formula & symmetry & case & functional & average distance from each atom to its closest neighbor [angstrom] & film thickness (nucleus to nucleus) [angstrom] & minimum atomic pair distance r$_{min}$ [angstrom] \\
\hline
(010) ordered Mg$_{0.5}$Zn$_{0.5}$S surface & Pmc2$_1$ & slab thickness = 6.8 Å & hybrid DFT (HSE06) & 2.340 & 4.877 & 2.319 \\
(100) Pt$_2$LaMg$_2$ surface & I4/mmm & slab thickness = 6.1 Å & DFT (r2SCAN) & 2.729 & 4.305 & 2.603 \\
(010) ordered InP$_{0.5}$Sb$_{0.5}$ surface & Cm & slab thickness = 4.4 Å & hybrid DFT (HSE06) & 2.570 & 3.346 & 2.486 \\
(110) PdPtZrSc surface & F$\bar{4}$3m & slab thickness = 7.0 Å & DFT (r2SCAN) & 2.762 & 4.861 & 2.646 \\
(101) In$_3$HfSc$_2$ surface & P4/mmm & slab thickness = 12.2 Å & DFT (r2SCAN) & 3.055 & 11.17 & 2.993 \\
(11$\bar{2}$0) ordered Hf$_{0.5}$Zr$_{0.5}$As$_{0.5}$P$_{0.5}$ surface & P$\bar{3}$m1 & slab thickness = 3.7 Å & DFT (r2SCAN) & 2.547 & 2.703 & 2.514 \\
MoIr5Al4 & P4/mmm & (101) surface, 8.6 Å film & DFT (r2SCAN) & 2.511 & 8.275 & 2.441 \\
(110) Nb$_2$TiZr$_2$N$_5$ surface & I4mm & slab thickness = 6.6 Å & DFT (r2SCAN) & 2.126 & 4.745 & 1.986 \\
Nb2VWC3 & R3m & (11-20) surface, 7.7 Å film & DFT (r2SCAN) & 2.052 & 6.460 & 1.924 \\
(110) Fe$_5$TaTi$_4$ surface & P4/mmm & slab thickness = 8.3 Å & DFT-PBEsol & 2.455 & 6.461 & 2.348 \\
(100) Zn$_2$MgSe$_2$Te surface & Imm2 & slab thickness = 8.3 Å & hybrid DFT (HSE06) & 2.475 & 7.052 & 2.402 \\
(110) ordered TaW$_{0.5}$Mo$_{0.5}$ surface & P4/mmm & slab thickness = 9.1 Å & DFT (r2SCAN) & 2.741 & 6.815 & 2.730 \\
BaNiGa3 & I4mm & (100) surface, 4.4 Å film & DFT (r2SCAN) & 2.540 & 3.104 & 2.313 \\
(001) MoW$_6$ surface & Fmmm & slab thickness = 15.6 Å & DFT (r2SCAN) & 2.703 & 13.27 & 2.680 \\
(100) CaBaAsF surface & P4/nmm & slab thickness = 9.4 Å & hybrid DFT (HSE06) & 2.687 & 7.795 & 2.490 \\
(100) GaZn$_2$PN$_4$ surface & I$\bar{4}$ & slab thickness = 6.7 Å & DFT-PBEsol & 1.760 & 6.448 & 1.584 \\
calcium hexafluorotitanate (CaTiF$_6$) & C2/m & (100)-oriented surface, slab thickness = 8.2 Å & hybrid DFT (HSE06) & 1.898 & 8.048 & 1.756 \\
Ti3Se4 & C2/m & (010) surface, 5.2 Å film & DFT (r2SCAN) & 2.485 & 4.597 & 2.453 \\
(0001) Ni$_3$Co$_3$Fe surface & P6$_3$/m & slab thickness = 10.0 Å & DFT (r2SCAN) & 2.421 & 8.074 & 2.380 \\
(10$\bar{1}$0) NbTa$_2$C$_3$ surface & P$\bar{3}$m1 & slab thickness = 5.4 Å & DFT (r2SCAN) & 2.038 & 4.306 & 2.001 \\
(10$\bar{1}$1) Mn$_2$PbCl$_6$ surface & P$\bar{3}$1m & slab thickness = 12.4 Å & hybrid DFT (HSE06) & 2.515 & 11.51 & 2.406 \\
Nb2GaC MAX phase & P63/mmc & (11-20) surface, 7.8 Å film & DFT (r2SCAN) & 2.276 & 6.252 & 2.064 \\
(100) tetragonal zircon bismuth orthovanadate surface & I4$_1$/amd & slab thickness = 3.7 Å & hybrid DFT (HSE06) & 1.780 & 2.600 & 1.694 \\
(110) zincblende boron phosphide surface & F$\bar{4}$3m & slab thickness = 19.2 Å & DFT (r2SCAN) & 1.945 & 17.90 & 1.889 \\